Calculated properties

Within r2SCAN+rVV10, a single W adatom on the Cu(111) surface alloy with 25 at.% Pd in the outermost layer (remark: the added element's arrangement is assumed) is found to have a distance to the nearest Cu atom (at its lowest site) of 2.44 Å, a height above the clean surface's outermost atom (at its lowest site) of 1.80 Å, a Bader charge (at its lowest site) of 0.39 e and a magnitude of its Hirshfeld spin moment (at its lowest site) of 3.42 μB.